{"compound": "Ir1 O2", "space_group": "P42/mnm", "system": "Li in solid solution, rich limits set by the pure elements or spontaneous vacancies, ignoring other compounds", "method": "r2SCAN", "remark": "this method missed its lab check; this route is in doubt", "equilibrium Ea for Ir-vacancy-assisted diffusion from the ground-state site, Ir-rich [eV]": 8.48, "Q (V_Ir mechanism, equilibrium, O-rich, from the most stable site) [eV]": 5.29}
{"compound": "uncovered InP (110) crystal face", "system": "etch step HF(g) → F (on 1 In) + H (on 1 P) (HF splitting its H-F bond, starting over In and P), 1.47 nm² cell", "method": "r2SCAN+rVV10", "fluorine–hydrogen separation in the transition state for the bond that breaks [angstrom]": 1.33, "TS imaginary frequency (lower bound) [cm-1]": 752}
{"compound": "Si-I", "system": "platinum-indium pair (Pt(Si)–In(Si)), charge 0, spin 1/2, about Cs symmetry, nucleus: Si with 1 Pt at 2.32 Å and 3 Si at 2.34 to 2.39 Å, 4.02 Å from the atom with the most spin, mean of 2 alike", "method": "HSE06", "remark": "the isotropic part lacks core polarization", "²⁹Si A-tensor principal component of least magnitude [MHz]": -10.1, "²⁹Si A-tensor principal component of second-largest magnitude [MHz]": -11.9, "largest-magnitude principal value of the ²⁹Si hyperfine tensor [MHz]": -31.2}
{"compound": "β-Si3N4(0001) with 6.0 NH2 and 6.0 NH per nm²", "system": "band of the rock of CH3 bonded to N (mixed with the antisymmetric deformation of CH3 bonded to N; the highest in wavenumber of 3 such; one mode per cell) at the reacting site after the step N-Hf(NH2)(NMe2)2* + NH3 → N-Hf(NH2)2(NMe2)* + HNMe2 (earlier: Hf(NMe2)4 binds at N-H and loses NMe2 as HNMe2, then NH3 replaces the grafted group's NMe2 with NH2, releasing HNMe2), 1.5 nm² cell", "method": "rev-vdW-DF2", "remark": "such values missed their lab check in r2SCAN+rVV10; the product may have lower forms", "harmonic vibrational wavenumber ν̃ [cm-1]": 1225}
{"compound": "InAs(110) at zero adsorbate coverage", "system": "etch step *AsH2 + *AsH → *As + AsH3(g) (AsH3 forming from AsH2 and a neighbouring AsH; once the site has reacted with 3 HBr), 1.57 nm² cell", "method": "r2SCAN+rVV10", "Bader charge of the reacting H atom at the transition state [e]": -0.05}
{"compound": "ZnF2(110) + 1 ZnF2 unit", "system": "ligand transfer F* + Al(CH3)3 → CH3* + AlF(CH3)2, which hands CH3 to the added Zn atom (originally bonded to 5 F), 1.65 nm² cell", "method": "rev-vdW-DF2//r2SCAN+rVV10", "remark": "not checked against measurements", "adsorption energy before reaction (negative if bound) [eV]": -1.98}
{"compound": "CH2N* → CH2* + N* on the Al-terminated NiAl(100) surface", "method": "rev-vdW-DF2", "dTS(C-N), breaking bond [angstrom]": 2.12, "imaginary frequency of the transition state (magnitude, rigid slab) [cm-1]": 457, "net charge on the adsorbate at the saddle point (Bader partitioning) [e]": -2.67, "zero-point vibrational energy correction to the forward reaction barrier [eV]": -0.10}
{"compound": "amorphous multicomponent oxide with In, Ga and Zn cations in a mole ratio of 1:4:1", "system": "O atom (of a hydroxyl; neighbours Ga at 1.93 Å (which has 4 O), In at 2.21 Å (5 O); H at 0.974 Å; 0.97 Å from the defect) at interstitial H (charge +1; as a hydroxyl; nearest metals Ga at 2.4 Å, Ga at 2.6 Å, In at 2.6 Å, Zn at 2.8 Å and In at 3.3 Å)", "method": "r2SCAN with half a core hole", "remark": "such values missed their lab check; a learned potential made the glass; includes a lasting rearrangement of the glass", "O K-edge XANES onset shift (same atom, with defect minus without) [eV]": 2.07, "change in oxygen K-edge X-ray absorption centroid energy from that of the same atom without the defect [eV]": 1.27}
{"compound": "wurtzite AlN", "system": "vacancy-scandium pair (V(N)–Sc(Al)), charge +3, atom: Sc with 4 N at 2.00 to 2.86 Å, part of the defect", "method": "HSE06 ΔSCF on r2SCAN geometries", "remark": "such values missed their lab check, which had only other elements", "Sc 2p XPS chemical shift vs. Sc on the Al site (q = 0) [eV]": 2.38}
{"compound": "bixbyite In2O3", "space_group": "Ia-3", "system": "vacancy-tin pair (V(In)–Sn(In)), on the In site with 6 O neighbours at a mean 2.18 Å and the In site with 6 O neighbours at a mean 2.19 Å, net spin 1 μB at charge -1 and 0 μB at charge -2, in a metastable form at charge -2", "method": "HISS", "remark": "one charge is never the lowest (negative U); such values missed their lab check", "vertical emission energy for recombination of a conduction band electron with the defect in charge state -1 [eV]": 0.12, "vertical defect-to-conduction-band transition energy, initial charge -2 [eV]": 2.61}
{"compound": "reaction Rh(C2H4)2(acac)* → Rh(C2H4)2* + acac* on Rh(211) precovered with 7.3 CO per nm²", "system": "1.78 nm² cell, acac: acetylacetonate", "method": "harmonic transition-state theory on RPBE//rev-vdW-DF2", "remark": "the barrier may be far too high, as the path may not begin at the reactant's lowest pose; a lower path may have been missed; may be too fast, as any rise to the separated fragments isn't counted; the reactant is unbound in this method, so this means little", "decadic logarithm of the forward rate coefficient in s⁻¹ at 200 °C": -7.1, "decadic logarithm of the forward rate coefficient in s⁻¹ at 300 °C": -3.6, "decadic logarithm of the forward rate coefficient in s⁻¹ at 400 °C": -1.1}
{"compound": "single Y interstitial in H-free a-SiOC containing 9% C", "system": "charge +1, Fermi level at mid-gap, mean over cells' lowest sites", "method": "PBEsol on r2SCAN geometries", "remark": "not checked against measurements; the glass is a bond-switching model", "E_sol (ref. bulk Y) [eV]": -1.47, "dissolution energy with respect to a free Y atom [eV]": -6.08}
{"compound": "amorphous multicomponent oxide with In, Ga and Zn cations in a mole ratio of 5:1:6", "system": "O atom (bonded to 1 In and 3 Zn; 3.74 Å from the defect) at an O vacancy (charge +2; the missing O was bonded to 2 In and 2 Zn; nearest metals Zn at 2.1 Å, In at 2.2 Å, In at 2.6 Å, Zn at 2.8 Å and Zn at 3.1 Å)", "method": "r2SCAN", "remark": "not checked against measurements; a learned potential made the glass; without the cell's charged background, about 0.2 eV higher per unit of positive charge; with the core hole its sign may differ", "O 1s binding energy shift without final-state effects, relative to the O average in the defect-free film [eV]": 0.36, "initial-state O 1s core-level binding energy shift relative to the same atom in the defect-free structure [eV]": 0.17}
{"compound": "hafnon (HfSiO4)", "system": "hafnium-site cobalt, charge -1, spin 2, about C2v symmetry, nucleus: Si with 4 O at 1.63 to 1.64 Å, 3.61 Å from the atom with the most spin, mean of 2 alike", "method": "HSE06", "remark": "the isotropic part lacks core polarization", "²⁹Si A-tensor principal component of least magnitude [MHz]": -2.56, "²⁹Si A-tensor principal component of second-largest magnitude [MHz]": -2.58, "largest-magnitude principal value of the ²⁹Si hyperfine tensor [MHz]": -4.95}
{"compound": "subsurface oxygen occupying an interstitial position in Ru(10-11)", "system": "the most weakly bound atom of an adsorbed layer of 10.6 O atoms/nm² (7 per cell), with the others left on the surface, most stable site up to 2.15 Å deep", "method": "rev-vdW-DF2", "remark": "a host atom moved far off its site", "lowest of the three vibrational frequencies of O (host atoms fixed) [cm-1]": 420, "O vibrational frequency (second highest of three modes, frozen lattice) [cm-1]": 475, "highest of the three vibrational frequencies of O (host atoms fixed) [cm-1]": 542}
{"compound": "monoclinic Ga2O3", "system": "zinc-hafnium pair (Zn(Ga)–Hf(Ga)), charge 0, on the Ga site with 6 O at 1.94 to 2.07 Å, atom: Hf with 6 O at 1.97 to 2.19 Å, part of the defect", "method": "r2SCAN", "ground-state q_Bader(Hf) [e]": 2.64}
{"compound": "the reaction I2* → 2 I* on Ru/Si-terminated CsCl-type RuSi(110)", "method": "harmonic transition-state theory on r2SCAN+rVV10//rev-vdW-DF2", "remark": "the same calculation in rev-vdW-DF2 missed its lab check on barriers; no saddle, as the path falls straight to the products; a reactant or product has no intact minimum", "log10 of the reverse reaction rate per site in s⁻¹ at unit coverages and 300 °C": -7.1}
{"compound": "Hf1 O4 Zr1", "space_group": "Pc", "system": "oxygen-site sulfur, on the O site with 2 Hf + 2 Zr neighbours at a mean 2.19 Å, net spin 1 μB at charge +5 and 0 μB at charge +4, in a metastable form at charge +4", "method": "HISS", "remark": "it has rearranged away from the named sites; one charge is never the lowest (negative U); an unsure charge correction; a lower structure may be missing; such values missed their lab check", "vertical emission energy for recombination of a conduction band electron with the defect in charge state +5 [eV]": 2.54}
{"compound": "Sb substituted at the W position in non-crystalline Ta40W35Si25", "system": "mean over sites", "method": "RPBE on r2SCAN geometries", "remark": "not checked against measurements; a learned potential made the glass; only 2 sites gave a value", "substitutional formation energy referenced to bulk Sb and bulk W [eV]": 1.52}
{"compound": "argutite (GeO2)", "system": "fluorine-arsenic pair (F(O)–As(Ge)), charge +1, spin 1/2, about Cs symmetry, nucleus: O with 2 Ge at 1.86 to 1.94 Å and 1 As at 1.94 Å, 1.94 Å from the atom with the most spin", "method": "r2SCAN on HSE06 geometries", "remark": "this charge is never the stable one; in a test radical the isotropic part was over 25% off the all-electron value", "isotropic part of the ¹⁷O hyperfine tensor [MHz]": -119, "¹⁷O anisotropic HFCC A_aniso (A∥ = A_iso + 2A_aniso) [MHz]": -20.6}
{"compound": "TiO2-ended tetragonal SrTiO3(001) after HF adsorption at 2.5 per nm² on the bare surface", "system": "removal of one surface atom as SrF2(g), 1.21 nm² cell", "method": "RPBE//r2SCAN+rVV10", "remark": "not checked against measurements; a rebuilt layer, which a real surface needn't reach; an upper bound", "removal energy of the most easily removed site found, with surface species providing any ligands [eV]": 2.90}
{"compound": "HF2⁻-induced rupture of the Ge–Ge bond in the model germanium cluster GeH(OH)2-GeH3 in water with NH4⁺ present", "system": "3 further explicit waters, etchant at 1 mol/L, its parts already together, associative path", "method": "PBE0-D3(BJ)/SMD//B3LYP-D4", "remark": "this method missed its lab check; the change with temperature is unreliable; ωB97M-V's barriers for Ge and SiGe are far above those from measured etch rates", "decadic logarithm of the Eyring–Polanyi rate per bond in s⁻¹ at 80 °C with the pre-formed etchant complex at 1 mol dm⁻³": -8.2}
{"compound": "the gas-phase reaction MoH2Cp2 + Si(CH3)(OSiH3)3 → MoH2(CH3)Cp + Si(OSiH3)3(cyclo[CHCHCHCHCH])", "system": "second reactant: a molecular model of a methyl; surface modeled: a low-k organosilicate", "method": "r2SCAN-D4//ωB97X-D3(BJ)", "remark": "not checked against measurements", "singlet TS enthalpy at 298 K with respect to the isolated reactants (step 1 of 2) [kJ/mol]": 316.2}
{"compound": "fivefold site of ScF3(100)", "system": "ligand transfer F* + AlCl2(CH3) → Cl* + AlFCl(CH3), which hands Cl to a top Sc atom (originally bonded to 5 F), 1.62 nm² cell", "method": "r2SCAN+rVV10", "remark": "not checked against measurements", "E(most strongly bound state found) − E(separated reactants) [eV]": -3.49, "reaction energy from the strongest-bound state located to the separated products [eV]": 3.29}